* Mn impurity at the Σ5 (310)[001] symmetric tilt grain boundary in face-centered cubic Cu, one segregated atom for every 0.81 nm² of boundary: GGA-PBEsol (remark: the same calculation in r2SCAN missed its lab check) lowest segregation energy, referenced to a substitutional site in bulk Cu (negative values favour segregation) -0.39 eV